Simulation summary

| crystal | functional | remark | ΔE of reaction with adsorbates at infinite separation [eV] |
|---|---|---|---|
| *COH → *CO + *H on theta-CuAl2(001) (Al-terminated) | optB88-vdW//rev-vdW-DF2 | not checked against measurements | -0.30 |